Calculated properties

## Mg4 Sn3 Zn1 [P4/mmm], (110)-oriented surface, 6.8 Å film
HISS results
remark: doubtful: it includes the strain energy of another functional's geometry
surface energy: 0.57 J/m²